{"compound": "In4Ga3Sb7", "space_group": "Imm2", "system": "neutral vacancy on the Ga sublattice (VGa) (site 2 of 3), 28-atom cell, from the pure elements", "method": "DFT-LDA", "remark": "doubtful: it includes the strain energy of another functional's geometry", "formation energy [eV]": 2.40}